Simulation summary

When MoZn3 (space group Pm-3m) (compare: mixture) is calculated with BEEF-vdW against the same mixture relaxed again, the reaction energy for formation from competing phases with the BEEF-vdW functional is -1 meV per atom.
When FeCo4Al (space group C2/m) (compare: mixture) is calculated with BEEF-vdW against the same mixture relaxed again, the reaction energy for formation from competing phases with the BEEF-vdW functional is 85 meV per atom.
We ran BEEF-vdW against the same mixture relaxed again on Y4SbTe3 (space group I4/mmm) (compare: mixture) and found that its reaction energy for formation from competing phases with the BEEF-vdW functional is 13 meV per atom.
When Hf3Pt3Sb4 (space group I-43d) (compare: mixture) is calculated with BEEF-vdW against the same mixture relaxed again, the reaction energy for formation from competing phases with the BEEF-vdW functional is 77 meV per atom.
We ran BEEF-vdW against the same mixture relaxed again on NaSnS2 (space group R-3m) (compare: mixture) and found that its reaction energy for formation from competing phases with the BEEF-vdW functional is 71 meV per atom.